Computed values

Cu2MgCaP2 in P-3m1, (11-20) slab, 3.9 Å slab / hybrid DFT (HSE06) / calculated Eg: 1.0 eV
Rb3TeF in Pm-3m / DD-PBE0 / calculated largest energy gap near the Fermi level: 3.957 eV / calculated highest occupied to lowest unoccupied eigenvalue gap: 3.957 eV